We ran HSE06 on ZnMgS₂ (P3m1, no. 156) and found that its calculated smallest direct gap is 3.551 eV.
We ran r2SCAN on La₂SrO₂F₄ (I4/mmm, no. 139) and found that its calculated smallest direct gap is 3.470 eV.